Simulation summary

At the r2SCAN level, a self-supporting film (orientation (110), thickness 3.11 nm) of intermetallic CuAl2 (I4/mcm) (29-layer slab, Al-terminated on both sides, outermost Al–Al interlayer spacing 1.35 Å before relaxation, ordered N adlayer on the top surface at 4.9 atoms/nm²) shows a z(N) − z(highest film atom) of 0.12 Å and a smallest N adatom–Al nearest-neighbour separation of 1.81 Å.